Cd4ZnS5 in R3m, No. 160 | r²SCAN | net spin moment 0.00 μB/atom
Ba2Si5N8 in Pmn2_1, No. 31 | HSE06 | calculated Eg^dir 4.12 eV | bandgap calculated with spin–orbit coupling (SOC) 4.12 eV; vs measured: optical gap 4.0 eV (approximate, reflection spectra), optical gap 3.98 eV (approximate)
(112) Hf2Co2Zn surface in Immm, No. 71 | r²SCAN | E_vac − EF 4.14 eV
MoIr2 in Cmcm, (311) surface | r²SCAN | specific surface energy 3.05 J/m^2
Y2GaS in Cmcm, No. 63 | r2SCAN+rVV10 | volume 22.2 Å³ per atom
Cu2ZnIn2S5 in C2221 | HSE06 | calculated electronic band gap 1.46 eV
BaGaN in Cmcm, No. 63 | HSE06 | volume 22.7 Å³ per atom
Zr5Si4 in P4_12_12, No. 92 | r²SCAN | shear modulus μ 89 GPa | E-modulus 221 GPa
HfTaN2 in Pbcm | PBEsol | volume 10.9 Å³ per atom
SrZnSe2 in I-42d, No. 122 | HSE06 | calculated Eg^dir 2.20 eV
CaMg4Hg3Si8P16 in I-4, No. 82 | r2SCANh | net spin moment 0.00 μB/atom
MgZnTe2 in Pmn21, (010) surface | r2SCAN+rVV10 | semilocal EA 3.52 eV | semi-local DFT ionization potential (IP) 5.84 eV
Ta4Fe3 in P6/mmm, No. 191 | r²SCAN | shear modulus μ 106 GPa | E-modulus 270 GPa
CaAl2Sb2O7 in R32, No. 155 | r²SCAN | calculated electronic band gap 3.67 eV
Ca2NiTeO6 in P2_1/c, No. 14 | r2SCAN+U+rVV10 | volume 11.5 Å³ per atom
zinc-blende InAs in F-43m, (110) surface | RPBE (remark: on (110), C next to In, O to As and In, at a higher saddle than the lowest, with the bond at 1.71 Å) | RPBE energy of the CO2 dissociation transition state relative to the gas-phase molecule and clean surface 2.43 eV